## FeTiO3 (ferrous titanate) (Cc, No. 9)
r2SCAN+U results
bulk modulus: 180 GPa
experimental value: FeTiO3 (ilmenite, R-3): bulk modulus = 170 GPa

## BiGaTe2 (R-3m)
r2SCAN+rVV10 results
bulk modulus: 39 GPa

## Cd4TeS3 (P-43m)
r2SCAN+rVV10 results
bulk modulus: 57 GPa

## ordered In0.75Al0.25N (Cm, No. 8)
r2SCAN meta-GGA results
bulk modulus: 154 GPa

## Nd5Bi4Te (I4/m, No. 87)
r2SCAN+rVV10 results
bulk modulus: 59 GPa

## Sc3Ge2 (P4/mbm)
r2SCAN meta-GGA results
bulk modulus: 92 GPa

## inverse trirutile Cr2WO6 (P42/mnm)
r2SCAN+rVV10 results
bulk modulus: 239 GPa

## Li4OI2 (I4/mmm, No. 139)
r2SCAN+D4 results
bulk modulus: 22 GPa

## A15 V3Ni
r2SCAN+rVV10 results
bulk modulus: 209 GPa

## ZrSnO4 (P2/c, No. 13)
r2SCAN+rVV10 results
bulk modulus: 179 GPa

## B1 rubidium chloride
r2SCAN+rVV10 results
bulk modulus: 19 GPa
experimental value: bulk modulus = 15.6 GPa (rocksalt, 293 K)

## Ti16C5N3 (Cm, No. 8)
r2SCAN meta-GGA results
bulk modulus: 166 GPa

## Ca2CoMoO6 (C2/m, No. 12)
r2SCAN+U results
bulk modulus: 153 GPa

## BaCuScTe3 (Cmcm, No. 63)
r2SCAN meta-GGA results
bulk modulus: 42 GPa

## Ni4TiGeO8 (F-43m, No. 216)
r2SCAN meta-GGA results
bulk modulus: 204 GPa

## Zr2CoCuGe2 (Pmc21, No. 26)
r2SCAN meta-GGA results
bulk modulus: 146 GPa

## CsLuZnS3 (Cmcm, No. 63)
r2SCAN meta-GGA results
bulk modulus: 33 GPa

## C49 zirconium disilicide
GGA-PBEsol results
bulk modulus: 136 GPa

## Ba3Te4O11 (P-1, No. 2)
r2SCAN meta-GGA results
bulk modulus: 33 GPa

## K3NaSn3Se8 (P4/nbm, No. 125)
r2SCAN+rVV10 results
bulk modulus: 20 GPa

## Fe4Ta2O9 (P-1, No. 2)
r2SCAN meta-GGA results
bulk modulus: 168 GPa

## MnAu (P4/mmm, No. 123)
r2SCAN meta-GGA results
bulk modulus: 122 GPa

## Pt7CrN16 (R-3)
r2SCAN meta-GGA results
bulk modulus: 295 GPa

## beta-Nb2C (P-31m)
r2SCAN meta-GGA results
bulk modulus: 251 GPa